Calculated properties

formula	symmetry	case	theory	remark	result
MgNb3Ir2NiIn2	Amm2	on the lattice of MgZr3Ir2NiIn2	rVV10	-	theoretical band gap 0.00 eV
CTe$_{2}$ (carbon ditelluride)	P4$_{2}$/mnm	pressure: 2 GPa	rVV10	doubtful: it relaxed to a cell whose proportions differ from the given one's by over 8%	theoretical band gap 0.48 eV
NbMo$_{3}$Se$_{3}$Te$_{5}$	P3m1	-	DFT-LDA	-	density of states within about 0.4 eV of the Fermi level 0.304 states/eV per atom
α-molybdenum monoboride	-	pressure: 10 GPa	WC	-	density of states within about 0.2 eV of the Fermi level 0.315 states/eV per atom
Ca$_{2}$ZnO$_{3}$	P-3m1	-	rigid-ion Morse (force field)	-	elastic constant C44 82.34 GPa; Poisson's ratio (Hill average) 0.318; longitudinal speed of sound in a polycrystal 6.777 km/s; transverse speed of sound in a polycrystal 3.502 km/s; elastic Debye temperature 509.1 K
HfTa	Pm-3m	ε$_{biax}$ = -1.5% in the (001) plane	HSE06 hybrid DFT	-	theoretical band gap 0.00 eV
ZrMnPt$_{2}$	Pmmm	ε$_{biax}$ = +0.5% in the (001) plane	r2SCAN meta-GGA	not the ground state	net magnetic moment 0.00 μB per atom
MgAl$_{2}$SnO$_{6}$	R3	-	HSE06 hybrid DFT	doubtful	hole mass (harmonic mean over directions) 1.696 m_e
CaLaGaSn	Amm2	-	r2SCAN meta-GGA	-	density of states within about 0.2 eV of the Fermi level 0.449 states/eV per atom; mean Fermi velocity 3.289 10⁵ m/s; shear modulus (Hill average) 31.17 GPa; Young's modulus (Hill average) 77.57 GPa; Poisson's ratio (Hill average) 0.244; longitudinal speed of sound in a polycrystal 4.217 km/s
LiMgPdPb	F-43m	-	MACE-MPA-0 (machine-learned potential)	-	bulk modulus 56 GPa
Nb$_{4}$Mo$_{3}$Ni$_{2}$	P-3m1	-	HISS	-	volume 15.5 Å³ per atom
ZrTa2VS8	P2/m	-	r2SCAN+rVV10	doubtful: it includes the strain energy of another functional's geometry	formation energy -1.38 eV per atom